{"formula": "HCOOH* → HCOO* + H* on acac-precovered Ru(10-15) (1.8 acac/nm²)", "case": "1.69 nm² cell, acac: acetylacetonate", "xc": "rev-vdW-DF2", "remark": "the barrier may be far too high, as the path may not begin at the reactant's lowest pose", "r(O···H) of the scissile bond in the transition structure [Å]": 1.33, "abs(ν_imag) at the TS, rigid slab [cm^-1]": 1082, "net atomic Bader charges summed over the adsorbate in the transition state [e]": -0.39, "zero-point energy correction to the forward activation energy [eV]": -0.19}
{"formula": "reaction H2O* + O* → 2 OH* on Si-terminated Mo3Si(110) precovered with 11.8 O per nm²", "case": "A = 1.35 nm²", "xc": "rev-vdW-DF2", "remark": "the layer has a lower arrangement that the search missed; the surface itself rearranges; the layer rearranges into a higher form than its reference, and a lower one may exist", "r(O···H) of the scissile bond in the transition structure [Å]": 1.19, "H–O distance in the transition state, forming bond [Å]": 1.24, "abs(ν_imag) at the TS, rigid slab [cm^-1]": 355, "net atomic Bader charges summed over the adsorbate in the transition state [e]": -1.47}